| crystal | case | theory | remark | energy relative to the bulk rutile (P42/mnm) phase and free HF at 0 K [meV per cation] | energy of the crystal that it was cut from relative to the bulk rutile (P42/mnm) phase [meV per cation] |
|---|---|---|---|---|---|
| substrate-free brookite-type TiO₂ film ((210) orientation, 4 cation layers) | indexed in a 9.2 × 5.4 × 5.1 Å basis, double-sided HF adsorption, 4 per side per 73 Å² cell | one-shot HSE06 on r²SCAN+rVV10 orbitals and geometries | not checked against measurements; these methods wrongly put other TiO2 phases below rutile | -178.8 | -42.7 |